Computed values

Task: estimate the HSEsol result for SrBiO₂I (space group Cmcm, no. 63).
Answer: theoretical smallest valence-to-conduction band gap at the same k-point 4.154 eV

Q: What does EAM (force field) give for Co₂AgCu(010) (space group Cm, no. 8) (7.7 Å slab)?
A: The specific surface energy is 1.6 J/m2.

Q: What does r2SCAN give for NaPb₃(111) (space group Pm3̄m, no. 221) (11.2 Å slab) (remark: doubtful)?
A: The average DOS within approximately ±0.2 eV of the Fermi level is 0.448 states/eV per atom.

Q: What does r2SCAN give for the (001) surface of rock-salt PbSe (space group Fm-3m) (15.3 Å film) (remark: doubtful: it includes the strain energy of another functional's geometry)?
A: The specific surface energy is 0.2 J/m2.

Task: estimate the r2SCAN result for Cs₂Pb₂Cl₃IBr₂ (space group Pmm2, no. 25).
Answer: electron band mass 0.27 mₑ

Q: What does LDA give for NiBrI (space group R3m, no. 160)?
A: The theoretical highest occupied to lowest unoccupied eigenvalue gap is 0.197 eV.

Task: estimate the PBEsol+D3 result for the (110) surface of rock-salt MgSe (space group Fm-3m) (5.8 Å film) (remark: doubtful: the gap is so narrow that the bands may be crossed or inverted).
Answer: theoretical smallest valence-to-conduction band gap at the same k-point 0.123 eV
In the lab, bulk MgSe (zincblende, F-43m) shows a band gap of 4.0 eV.

Q: What does r2SCAN+rVV10 give for a sheet of ordered MoS₁.₅Se₀.₅ (space group P2₁/m, no. 11) (2-layer)?
A: The mh* (harmonic average over directions) is 1.327 mₑ.

Task: estimate the r2SCAN result for a neutral vacancy on the Li sublattice in Li₆VCl₈ (space group Fm3̄m, no. 225) (30 atoms/cell).
Answer: mean outward relaxation of the nearest neighbours around the defect 0.064 angstrom and maximum change in position of a host atom 0.115 angstrom

Q: What does MACE-MPA-0 (machine-learned potential) give for TiHf₂NbO₈ (space group C2/m, no. 12)?
A: The VRH shear modulus G is 82.27 GPa, the Young's modulus (Voigt–Reuss–Hill average) is 216.4 GPa and the Poisson's ratio from the Hill-averaged bulk and shear moduli is 0.315.

Task: estimate the r2SCAN result for Mg₂SnZn₃S₃Se₃(101̄0) (space group P31m, no. 157) (6.0 Å slab).
Answer: electron affinity 3.5 eV

Task: estimate the r2SCAN result for zinc-blende InN.
Answer: VRH shear modulus G 54.53 GPa, Young's modulus (Voigt–Reuss–Hill average) 144.8 GPa, elastic modulus C11 178.1 GPa, elastic modulus C12 120.5 GPa, elastic modulus C44 83.48 GPa and Poisson's ratio from the Hill-averaged bulk and shear moduli 0.327

Q: What does PBEsol give for RhF₃(112̄0) (space group R3̄c, no. 167) (9.8 Å slab)?
A: The ionisation energy is 6.9 eV.

Q: What does PBE give for Au₂O₃(010) (space group Fdd2, no. 43) (6.4 Å slab) (remark: doubtful: it includes the strain energy of another functional's geometry)?
A: The specific surface energy is 1.3 J/m2.

Task: estimate the vdW-DF-C09 result for a neutral vacancy on the Ir sublattice in IrPtSi₂ (space group Pmc2₁, no. 26) (32 atoms/cell).
Answer: average DOS within approximately ±0.4 eV of the Fermi level 0.208 states/eV per atom

Task: estimate the PBE result for the (100) surface of Sc2Ni2Sn (space group P4/mbm) (10.7 Å film).
Answer: work function 3.2 eV